Compound, Symmetry, System, Method, Remark, Result
TiZr2Pb3O9, Amm2, biaxially strained by -3% in the (100) plane, PBE, -, "energy relative to the unstrained cell 16.20 meV/atom; mean in-plane stress, positive in tension -6.740 GPa"
Hf4CN2, I-4m2, -1.5% uniaxial strain parallel to [110], PET-OMat-S (machine-learned potential), -, "energy relative to the unstrained cell 3.207 meV/atom; uniaxial stress, positive in tension -5.114 GPa"
ordered NaCl0.6I0.4, C2/m, "+1% (001) biaxial strain, out-of-plane dimension fixed", PET-OMAD-S (machine-learned potential), -, "energy relative to the unstrained cell 0.768 meV/atom; mean in-plane stress, positive in tension 0.456 GPa"
wurtzite MgTe, -, biaxially strained by -0.75% in the (0001) plane, MACE-MPA-0+D3(BJ) (machine-learned potential), -, "energy relative to the unstrained cell 0.847 meV/atom; mean in-plane stress, positive in tension -0.558 GPa"
Tl2TeCl6, Fm-3m, -2% uniaxial strain parallel to [001], PET-MAD-S 1.6 (machine-learned potential), -, "energy relative to the unstrained cell 0.598 meV/atom; uniaxial stress, positive in tension -0.313 GPa"
Ni11Fe4Mn, Cm, biaxially strained by +1.2% in the (010) plane, MEAM (force field), -, "energy relative to the unstrained cell 2.278 meV/atom; mean in-plane stress, positive in tension 2.656 GPa"
In6P5As, C222, biaxially strained by -1.6% in the (001) plane, LDA, -, "energy relative to the unstrained cell 3.814 meV/atom; mean in-plane stress, positive in tension -1.533 GPa"
Hf3Nb4C3N4, Cm, "+1% uniaxial strain along [010], other dimensions held", SevenNet-l3i5 (machine-learned potential), -, "energy relative to the unstrained cell 1.500 meV/atom; uniaxial stress, positive in tension 4.103 GPa"
ordered Mg0.4Zn0.6O, Imm2, biaxially strained by -1.5% in the (001) plane, rigid-ion Morse (force field), -, "energy relative to the unstrained cell 1.290 meV/atom; mean in-plane stress, positive in tension -1.215 GPa"
SnTiSr2O6, I4/m, +0.8% uniaxial strain parallel to [100], rigid-ion Morse (force field), doubtful: this method may have relaxed the cell to another structure than the given one, "energy relative to the unstrained cell 0.615 meV/atom; uniaxial stress, positive in tension 1.907 GPa"
α′-FeCo, -, +3% uniaxial strain parallel to [111], PET-OMat-S (machine-learned potential), -, "energy relative to the unstrained cell 8.784 meV/atom; uniaxial stress, positive in tension 7.902 GPa"
Pb2SnS3, I4/mmm, +1.5% uniaxial strain parallel to [001], SCAN, -, "energy relative to the unstrained cell 2.369 meV/atom; uniaxial stress, positive in tension 1.952 GPa"
zinc-blende GaSb, F-43m, +1.6% uniaxial strain along [001], PBEsol, -, "energy relative to the unstrained cell 1.192 meV/atom; uniaxial stress, positive in tension 0.904 GPa"
TiZrBa2O6, P4/mmm, biaxially strained by -1.5% in the (110) plane, rigid-ion Morse (force field), -, "energy relative to the unstrained cell 6.097 meV/atom; mean in-plane stress, positive in tension -4.888 GPa"
Cd5SeTe4, R3m, "+1.6% biaxial strain in the (0001) plane, other dimensions held", PBEsol, -, "energy relative to the unstrained cell 4.389 meV/atom; mean in-plane stress, positive in tension 1.477 GPa"
TiO2-B, -, biaxially strained by +0.8% in the (001) plane, Buckingham (force field), -, "energy relative to the unstrained cell 1.779 meV/atom; mean in-plane stress, positive in tension 2.938 GPa"
Cu2ZnSnS4, I-4, "-3% uniaxial strain along [001], other dimensions held", PET-OMat-S (machine-learned potential), -, "energy relative to the unstrained cell 5.245 meV/atom; uniaxial stress, positive in tension -2.793 GPa"
Al5GaP6, Cm, -2.4% uniaxial strain parallel to [010], SevenNet-0 (machine-learned potential), -, "energy relative to the unstrained cell 3.292 meV/atom; uniaxial stress, positive in tension -2.124 GPa"
cubic TiSrO3, Pm-3m, "-3.6% (110) biaxial strain, out-of-plane dimension fixed", PBE, -, "energy relative to the unstrained cell 46.23 meV/atom; mean in-plane stress, positive in tension -17.92 GPa"
rutile MoO2, P42/mnm, -3% uniaxial strain along [110], MACE-MPA-0 (machine-learned potential), -, "energy relative to the unstrained cell 10.79 meV/atom; uniaxial stress, positive in tension -9.727 GPa"
InGa4AlP6, R3, +1% biaxial strain in the (0001) plane, MACE-MPA-0 (machine-learned potential), -, "energy relative to the unstrained cell 2.244 meV/atom; mean in-plane stress, positive in tension 1.619 GPa"
In6P3As2Sb, P-4m2, -3.6% uniaxial strain parallel to [110], r2SCAN, -, "energy relative to the unstrained cell 6.199 meV/atom; uniaxial stress, positive in tension -1.817 GPa"
ordered Na0.25Li1.75O, Cm, biaxially strained by -0.5% in the (010) plane, SevenNet-l3i5+D3(BJ) (machine-learned potential), -, "energy relative to the unstrained cell 0.203 meV/atom; mean in-plane stress, positive in tension -0.765 GPa"
Cd3ZnS3Se, Pm, "+2.25% uniaxial strain along [010], other dimensions held", Stillinger-Weber (force field), -, "energy relative to the unstrained cell 4.493 meV/atom; uniaxial stress, positive in tension 2.594 GPa"